Calculated properties

Q: What does HSE06-D3(BJ)//r2SCAN+rVV10 give for the reaction O-H* + O-SiCl3* → (O)2SiCl2* + HCl (later ligand exchange; following O-H* + SiCl4 → O-SiCl3* + HCl; the grafted Si is bonded to one O of the surface) on amorphous InGaZnO4 with 6.9 OH per nm² (1.16 nm² cell) (remark: r2SCAN+rVV10 missed its lab check on barriers; may be largely strain; one patch of a glass that a learned potential made)?
A: The activation barrier is 0.54 eV and the reverse barrier (from the adsorbed products) is 0.83 eV.

Q: What does HSE06-D3(BJ)//r2SCAN+rVV10 give for the reaction Si2H6(g) → Si2H5* + H* (dissociative adsorption) at two neighbouring rebonded atoms at a step's foot (bare Si and bare Si) on clean Si(001)-2x1, rebonded SB-stepped (4.73 nm² cell) (remark: r2SCAN+rVV10 missed its lab check on barriers; other bonds change too; the steps were kept buckled, though a level form with spins is lower in some methods)?
A: The activation barrier (from the adsorbed state) is 0.23 eV and the overall barrier (largest rise from any state to a later one) is 0.23 eV.

Task: estimate the RPBE//r2SCAN+rVV10 result for the reaction O-H* + AlMe2(OiPr) → O-AlMe2* + iPrOH (first ligand exchange) on α-cristobalite SiO2(101) at a hydroxyl coverage of 4.9 nm⁻² (one OH per silanol Si) (1.63 nm² cell) (remark: r2SCAN+rVV10 missed its lab check on barriers).
Answer: activation barrier (from the adsorbed state) 0.26 eV, transition-state energy (relative to the separated reactants) -0.05 eV, reverse barrier (from the adsorbed products) 0.89 eV and overall barrier (largest rise from any state to a later one, desorption included) 0.58 eV

Task: estimate the PBE0-D3(BJ) on r2SCAN+rVV10 geometries result for the reaction Si-N + NH3 → Si-NH2 + H-N of one molecule with one Si-N bond in amorphous hydrogenated silicon carbonitride (a-SiCN:H) containing 21 at.% hydrogen (Si46N32C26H28 model) (mean over 3 typical bonds) (remark: barely checked against measurements; the glass is a bond-switching model; this glass's gap and easiest reactions may be those of defects; probably about 0.2 eV too low, to judge by coupled cluster on molecules; many such bonds gave no path; at some sites the attacked bond doesn't fully break; at some sites the search may have missed a lower form; at some sites a higher saddle may lie on the way; at some sites it includes the molecule's move from another atom, where it may react more easily).
Answer: activation barrier (from the molecule's lowest state beside the bond) 2.04 eV

Q: What does HSE06-D3(BJ)//r2SCAN+rVV10 give for the reaction OH* → O* + H* (decomposition of an adsorbed fragment; the group's H moves to a surface N atom that is three or more bonds from its site, and its O atom bonds to a surface Al atom that is two bonds from its site) at two bonded surface atoms (Al-OH and N-H) on otherwise clean AlN(11-20) (1.07 nm² cell) (remark: r2SCAN+rVV10 missed its lab check on barriers)?
A: The activation barrier is 1.40 eV and the reverse barrier is 0.15 eV.

Task: estimate the r2SCAN+rVV10 result for the reaction CH3* + H* → CH4(g) (recombinative desorption) at the two atoms of one dimer (Ge-CH3 and Ge-H) on otherwise H-passivated Si(001)-2×1 surface (2.36 nm² cell) (remark: this method missed its lab check on barriers).
Answer: activation barrier 2.47 eV and reverse barrier (from the adsorbed products) 1.47 eV

Task: estimate the RPBE//r2SCAN+rVV10 result for the reaction H2(g) + Cl* → H* + HCl(g) (exchange with a surface group; the two bonds swap partners) at a surface Ge atom on Cl-terminated Ge(001)-(2×1) (2.56 nm² cell) (remark: not checked against measurements).
Answer: activation barrier (from the adsorbed state) 2.05 eV, transition-state energy (relative to the separated reactants) 2.06 eV and reverse barrier (from the adsorbed products) 1.17 eV

Q: What does PBE0-D3(BJ) on r2SCAN+rVV10 geometries give for the reaction Si-O + HF → Si-F + H-O of one molecule with one Si-O bond in methylated silica glass (SiCOH) with three Si atoms per methyl group (simulation cell Si30C10O55H30) (at the bond with the lowest transition state found) (remark: barely checked against measurements; the glass is a bond-switching model; probably about 0.2 eV too low, to judge by coupled cluster on molecules)?
A: The activation barrier (from the molecule's lowest state beside the bond) is 1.00 eV.

Task: estimate the ωB97M-V//r2SCAN+rVV10 result for the reaction Ru(tmm)(CO)3 → Ru(tmm)(CO)2* + CO (Ru(tmm)(CO)3 = tricarbonyl(trimethylenemethane)ruthenium) on amorphous Si2N2O substrate exposing 1.7 NH2, 3.4 OH and 3.4 NH sites per square nanometer (1.18 nm² cell) (remark: r2SCAN+rVV10 missed its lab check on barriers; its edge-sharing tetrahedra may be unusually reactive; one patch of a glass that a learned potential made; the slab has a lower form).
Answer: activation barrier (from the adsorbed state) 1.66 eV and transition-state energy (relative to the separated reactants) 0.88 eV

Q: What does rev-vdW-DF2//r2SCAN+rVV10 give for the reaction C5H14NSi* + H2 → SiMe3(NMe2) + H* at a full inhibitor layer of (dimethylamino)trimethylsilane (bound by SiMe3(NMe2) → SiC5H14N* + ½ H2; 1.8 per nm²) on Pt(111) (clean surface) (1.67 nm² cell) (remark: r2SCAN+rVV10 missed its lab check on layers' densities and losses)?
A: The activation barrier (from the adsorbed state) is 0.30 eV, the transition-state energy (relative to the separated reactants) is 0.26 eV, the largest barrier from a minimum on the path itself is 0.76 eV, the reaction energy (from the separated reactants to the adsorbed products) is -0.49 eV, the reaction energy (from the separated reactants to the separated products) is 0.50 eV and the desorption energy of the gaseous product is 0.99 eV.

Q: What does RPBE//r2SCAN+rVV10 give for the etch step COF2(g) → COF (on 1 O and 1 Ti) + F (on 1 Ti) (COF2 breaking its C-F bond) on clean anatase TiO2(101) surface (1.16 nm² cell) (remark: not checked against measurements; the path starts from an adduct; the saddle covers only a later part of the step)?
A: The activation barrier (from the adsorbed state) is 0.57 eV, the transition-state energy (relative to the separated reactants) is 0.61 eV and the overall barrier (largest rise from any state to a later one) is 0.61 eV.

Task: estimate the RPBE//r2SCAN+rVV10 result for the reaction SiH3Cl(g) → SiH3* + Cl* (dissociative adsorption) at two neighbouring top atoms (bare Si and bare Si) on 4H-SiC(0001), otherwise H-terminated (0.98 nm² cell) (remark: r2SCAN+rVV10 missed its lab check on barriers; a spin crossing wasn't calculated; its electronic state is in doubt).
Answer: activation barrier (from the adsorbed state) 0.27 eV, transition-state energy (relative to the separated reactants) 0.43 eV, reverse barrier 2.68 eV and overall barrier (largest rise from any state to a later one) 0.43 eV